MnNi3 in I4/mmm, (100) surface, 5.3 Å film by DFT-PBEsol -> average nearest-neighbor distance ⟨dNN⟩ 2.430 Å, slab thickness d between the centres of the outermost atoms 3.617 Å, minimum nearest-neighbour distance 2.403 Å
Ga3AlP3As in Pmm2, O substitutional on P (site 3 of 6), substitution level 1/12 by DFT-HSE06 -> substitutional energy 0.06 eV
WPd7Pt in Imm2 by DFT-PBEsol -> atomic volume 14.6 Å^3/atom
Mg2SeI2, atomically thin sheet by HSE12s -> E_vac − E_CBM 3.39 eV
Al2Ga2PAs2Sb in P1 by DFT-PBEsol -> direction-averaged hole mass mh (harmonic mean) 0.169 m_e, energy of mixing ΔE_mix (reference states: Ga4PAs2Sb and Al4PAs2Sb, both in space group I-4) 3.898 meV atom⁻¹
MgCuInTe3 in Cm by r²SCAN0 -> calculated largest spacing between adjacent energy levels near the Fermi level 2.347 eV, calculated occupied-unoccupied gap 2.347 eV
Ag2HgSiS4 in I-42m, Ga substitutional on Hg, substitution level 1/4 by DFT-r2SCAN -> length of lattice vector a 5.560 Å, unit-cell edge length c 11.53 Å, average bond length at the dopant site (4 nearest neighbors) 2.489 Å, ΔV_atom/V_atom -0.628 %
TaNbC2 in P-6m2, neutral native C interstitial, 32-atom supercell, referenced to the pure elements by DFT-r2SCAN (remark: doubtful) -> ΔEf 3.06 eV